DFT results

Task: estimate the PBE result for Hf substituting for Y in YScInN3 (space group P3m1) (1 in 4).
Answer: lattice parameter along the a axis 3.328 angstrom, unit-cell parameter c 8.027 angstrom, average bond length at the dopant site (6 nearest neighbors) 2.276 angstrom and volumetric strain based on volume per atom -1.826 %